According to r²SCAN, Sc2Zn3O6 (#160) has a calculated widest gap near the Fermi level of 2.515 eV and a calculated gap between filled and empty levels of 2.515 eV.
At the mBJ level, a neutral Cd antisite on the Hg site (Cd(Hg)) in HgCdSTe (#160) (28-atom cell) shows a calculated widest gap near the Fermi level of 0.354 eV and a calculated gap between filled and empty levels of 0.354 eV.
According to HSE, a neutral Ba antisite on the Ca site (Ba(Ca)) in BaCaZnTe3 (#63) (36-atom cell) has a calculated widest gap near the Fermi level of 2.054 eV and a calculated gap between filled and empty levels of 2.054 eV.
In the lab, GeSe2 (amorphous) shows an optical gap of 2.2 eV (optical absorption). According to HSE, GeSe2 (Fdd2) has a calculated widest gap near the Fermi level of 2.529 eV and a calculated gap between filled and empty levels of 2.529 eV.
At the HSE level, Zn2SSe (#8) shows a calculated widest gap near the Fermi level of 2.653 eV and a calculated gap between filled and empty levels of 2.653 eV.
At the r²SCAN level, Pt replacing Ir (Pt(Ir)) in Ba4IrO6 (#167) (1 in 4) shows a calculated widest gap near the Fermi level of 1.519 eV and a calculated gap between filled and empty levels of 0.000 eV.
According to HSE, As replacing O (As(O)) (site 3 of 4) in Ba4Ti3O10 (#42) (1 in 20) has a calculated widest gap near the Fermi level of 1.140 eV and a calculated gap between filled and empty levels of 0.000 eV.
At the HSE level, In3Ga2Al3As8 (#8) shows a calculated widest gap near the Fermi level of 1.206 eV and a calculated gap between filled and empty levels of 1.206 eV.